DFT results

When ZrV2O7 (Pa-3) is calculated with r2SCAN+D3(BJ)-ATM, the enthalpy of formation is -2.9 eV atom⁻¹.
We ran HSE06 hybrid DFT on a neutral Mg interstitial in MgZn₃Se₃Te (P3m1) (cell size N_atoms = 32) and found that its largest displacement of a host atom is 3.023 Å.
We ran HSE06 hybrid DFT on the (010) surface of LaPd2Sn2 (C2/m) (10.2 Å film) and found that its calculated bandgap energy is 0.0 eV.
When Ti₂MoNi(110) (P4/mmm) (d_slab = 4.4 Å) is calculated with SevenNet-l3i5 (machine-learned potential), the surface energy σ is 1.6 J/m².
When V₂S₃(11-20) (R-3c) (d_slab = 11.2 Å) is calculated with r2SCAN meta-GGA, the net spin moment is 0.8 Bohr magnetons per atom.
When SrGaN(100) (P4/nmm) (d_slab = 13.2 Å) is calculated with vdW-DF2, the electron work function is 3.2 eV.
We ran HSE06 hybrid DFT on Co₄PtNi(110) (Pmm2) (d_slab = 8.2 Å) and found that its calculated bandgap energy is 0.0 eV.
We ran vdW-DF2 on Ag substituting for Cd (site 3 of 4) in Cd4Zn4Se7Te (P3m1) (1 in 12) (remark: doubtful: it includes the strain energy of another functional's geometry) and found that its substitution energy E_sub is 0.8 eV.
We ran r2SCAN+rVV10+SOC on neutral H at an interstitial site in La₅GeSe₄ (I4/m) (cell size N_atoms = 30) and found that its near-Fermi-level density of states (DOS, window half-width ≈ 0.4 eV) is 0.442 states/eV per atom.
We ran DFT-LDA on CuNO₃ (R-3c) and found that its calculated widest band gap in the vicinity of the Fermi level is 0.367 eV and its calculated highest occupied to lowest unoccupied eigenvalue gap is 0.367 eV.
When Y₄LuP₅ (I4/m) is calculated with MACE-MPA-0 (machine-learned potential), the volume is 22 Å³ per atom.
When Hf4SSeTe6 (Pm) is calculated with rVV10, the enthalpy of formation is -0.8 eV atom⁻¹.
When the (11-20) surface of La2GaTe (R-3m) (6.5 Å film) is calculated with HSE06 hybrid DFT, the near-Fermi-level density of states (DOS, window half-width ≈ 0.2 eV) is 0.448 states/eV per atom.
We ran r2SCAN meta-GGA on Ni₄ZnAl₃(110) (P4/mmm) (d_slab = 6.1 Å) and found that its electron work function is 4.8 eV.
We ran HSE06 hybrid DFT on chalcopyrite BeGeAs₂ and found that its volume is 20 Å³ per atom.
When O substituting for F (site 1 of 2) in Li5HF4 (R-3m) (1 in 16) is calculated with r2SCAN meta-GGA, the net magnetic moment of the simulation cell (spin only) is 1 Bohr magnetons and the largest on-site spin moment is 0.361 Bohr magnetons.
We ran HSE06+D3(BJ) on a Sr atom occupying a Bi lattice site (site 3 of 3) in tsumoite (BiTe) (substituted fraction x = 1/18) and found that its calculated highest occupied to lowest unoccupied eigenvalue gap is 0.000 eV.
We ran rev-vdW-DF2 on a Ta atom occupying a Hf lattice site (site 1 of 2) in Hf₂TiVO₈ (Pmmm) (substituted fraction x = 1/6) and found that its near-Fermi-level density of states (DOS, window half-width ≈ 0.4 eV) is 0.342 states/eV per atom, its spin polarisation in the vicinity of the Fermi level is 73.94 %, its net magnetic moment of the simulation cell (spin only) is 4.003 Bohr magnetons and its largest on-site spin moment is 1.320 Bohr magnetons.
We ran r2SCAN meta-GGA on a neutral Ta monovacancy in Ta₂Rh₃Ni₃ (Pmmm) (cell size N_atoms = 32) and found that its near-Fermi-level density of states (DOS, window half-width ≈ 0.4 eV) is 0.597 states/eV per atom, its spin polarisation in the vicinity of the Fermi level is -32.99 %, its net magnetic moment of the simulation cell (spin only) is 5.613 Bohr magnetons and its largest on-site spin moment is 0.448 Bohr magnetons.
We ran DFT (PBEsol) on an Ag atom occupying a Zn lattice site (site 7 of 7) in HgZn₇S₇Te (Pm) (substituted fraction x = 1/14) and found that its calculated highest occupied to lowest unoccupied eigenvalue gap is 0.000 eV.
We ran PET-OMat-S (machine-learned potential) on SrBeSbH(11-20) (P3m1) (d_slab = 16.8 Å) and found that its surface energy σ is 0.6 J/m².
When a neutral La monovacancy (next to 1 Ni and 6 Pt) in La₄Pt₃Ni (Pmm2) (32-atom supercell, elemental reference states) is calculated with BEEF-vdW (remark: doubtful: it includes the strain energy of another functional's geometry), the energy of formation is 2.8 eV.
When a Ga atom occupying a Pb lattice site (next to 6 S) in ordered PbS₀.₇₅Se₀.₂₅ (R-3m) (substituted fraction x = 1/16) is calculated with HSE06 hybrid DFT, the calculated widest band gap in the vicinity of the Fermi level is 0.651 eV and the calculated highest occupied to lowest unoccupied eigenvalue gap is 0.000 eV.
When VPd3 (Pm-3m) is calculated with HSE06 hybrid DFT (remark: doubtful: the cells may be in different spin or electronic states, so their differences needn't come from the stated change), the near-Fermi-level density of states (DOS, window half-width ≈ 0.4 eV) is 0.767 states/eV per atom and the spin polarisation in the vicinity of the Fermi level is 35.80 %.
We ran OFR2 on a neutral Ni antisite on the Si site (9-fold site) in MoNi₂Si₃ (Pmc2₁) (24-atom supercell, elemental reference states) (remark: doubtful: it includes the strain energy of another functional's geometry) and found that its energy of formation is 2.4 eV.
When MgCd₂Sn₂Se₅(11-20) (R3m) (d_slab = 4.1 Å) is calculated with HSE06 hybrid DFT, the valence band maximum below the vacuum level is 6.0 eV.
When CaRh₂Ge₂ (I4/mmm) is calculated with r2SCAN meta-GGA, the near-Fermi-level density of states (DOS, window half-width ≈ 0.2 eV) is 0.292 states/eV per atom.
We ran r2SCAN+D3(BJ)-ATM on AgSbS (Pnma) (remark: doubtful) and found that its electron band mass is 0.38 m_e.
When CaAuZn2Ga (Fmm2) is calculated with HSE06 hybrid DFT, the θD from elastic constants is 188.5 K.
When Zr₃GeO₈ (I-42m) is calculated with GW (G0W0@PBEsol), the calculated widest band gap in the vicinity of the Fermi level is 5.734 eV and the calculated highest occupied to lowest unoccupied eigenvalue gap is 5.734 eV.
When ZrIrP(100) (Pnma) (d_slab = 9.7 Å) is calculated with GAM (remark: doubtful: it includes the strain energy of another functional's geometry), the surface energy σ is 2.5 J/m².
We ran DFT (PBEsol) on a neutral Co-on-Mn antisite in Mn2IrCo3Ga2 (P-4m2) (32-atom cell, from the pure elements) and found that its energy of formation is 0.7 eV.